First-principles data

formula  symmetry  case  method  remark  result
monoclinic GeLu4O14Si3  Pm  -  GGA-PBEsol  -  volume 12 Å³ per atom
monoclinic MoSi6TiZr  P2  -  r2SCAN+SOC  -  energy of formation -0.5 eV per atom
ZrGa2  P6/mmm  +1.5% shear strain between [0001] and [11-20]  SOGGA  without LO-TO splitting  top optical phonon 303 cm⁻¹
monoclinic CdO6RuSr2  C2/m  -  GGA-PBEsol  -  bulk modulus 129 GPa
Y3ZrSn2  P-4m2  -  GGA-PBEsol  -  energy of formation -0.6 eV per atom
hexagonal CuNiY  P-6m2  -  LDA  -  volume 16 Å³ per atom
trigonal Hg2MgS6Zn3  P3m1  at 1 GPa  r²SCAN  -  volume 22 Å³ per atom
tetragonal Au4HfMn  P4/mmm  -  HSE  -  calculated band gap 0.0 eV
BePbSn2Te4  P2/m  -  vdW-DF-cx  doubtful: it includes the strain energy of another functional's geometry  energy of formation -0.1 eV per atom
monoclinic Br8MgPb2Zn  C2/m  -4.5% uniaxial strain along [010]  PET-MAD-S 1.6+D3(BJ) (machine-learned potential)  -  lowest optical phonon at the zone centre (negative if imaginary) 28.92 cm⁻¹
tetragonal CdMgSSe  I41md  -  HSE  -  energy of formation -1.0 eV per atom
orthorhombic Ru2TaW3  Cmm2  -  HSE  -  energy of formation 0.1 eV per atom